Calculated properties

According to r2SCAN+rVV10, Ta2Te3 (C2/m, no. 12) has a reflectance (450 nm) of 35 %, a reflectance (550 nm) of 40 %, a reflectance (633 nm) of 41 % and a reflectance (650 nm) of 40 %.
According to r²SCAN, In4PdNi (I4/mcm, no. 140) has a wavelength (dip in reflectance) of 570 nm and a reflectance (dip in reflectance) of 55 %.